compound & space group & case & theory & remark & result \\
\hline
Sc₂HfO & P6₃/mmc & - & r2SCAN meta-GGA & - & basal-plane ρe-ph at room temperature 128.9 uOhm cm; c-axis ρe-ph at room temperature 48.69 uOhm cm; electron-phonon mass enhancement parameter λ 0.835; 300 K electron mean free path 2.207 nm \\
ZrAl₇ & Fm3̄m & - & HSE06 hybrid DFT & - & lowest q = 0 optical phonon frequency ν_opt (minus sign if imaginary) 78.09 1/cm \\
GaAl₄P₅ & I4̄ & -0.8% biaxial strain in the (001) plane & GGA-PBEsol & - & computed Eg 1.4 eV \\
CsRb₂TcO₄ & I4̄ & - & r2SCAN+rVV10 & doubtful: it relaxed to a cell whose proportions differ from the given one's by over 8% & hole effective mass mh* harmonically averaged over directions 4.641 m_e \\